* zinc blende AlAs: r2SCAN+rVV10 wavenumber of the lowest optical phonon at the Γ point 360 cm⁻¹, highest phonon frequency at Γ with the non-analytical term correction 401 cm⁻¹
* NaLi3I4 (R-3m): r2SCAN+rVV10 wavenumber of the lowest optical phonon at the Γ point 37 cm⁻¹, highest phonon frequency at Γ with the non-analytical term correction 299 cm⁻¹
* CsAl2S3Br (C2): r2SCAN+rVV10 wavenumber of the lowest optical phonon at the Γ point -13 cm⁻¹, highest phonon frequency at Γ with the non-analytical term correction 557 cm⁻¹
* Pb3IBrF4 (I4mm): r2SCAN+rVV10 wavenumber of the lowest optical phonon at the Γ point 30 cm⁻¹, highest phonon frequency at Γ with the non-analytical term correction 340 cm⁻¹, lowest principal value of static εr 16.20
* Tl2HgSnTe4 (I-42m): r2SCAN+rVV10 wavenumber of the lowest optical phonon at the Γ point 24 cm⁻¹, highest phonon frequency at Γ with the non-analytical term correction 192 cm⁻¹
* elpasolite K2NaAlF6: r2SCAN+rVV10 wavenumber of the lowest optical phonon at the Γ point 67 cm⁻¹, highest phonon frequency at Γ with the non-analytical term correction 675 cm⁻¹
* BaAgP (P6_3/mmc): r2SCAN+rVV10 wavenumber of the lowest optical phonon at the Γ point 72 cm⁻¹, highest phonon frequency at Γ with the non-analytical term correction 261 cm⁻¹, average polar-mode frequency ⟨ω⟩ 135 cm⁻¹
* Rb3Au3P2 (R-3m): r2SCAN+rVV10 wavenumber of the lowest optical phonon at the Γ point 43 cm⁻¹, highest phonon frequency at Γ with the non-analytical term correction 336 cm⁻¹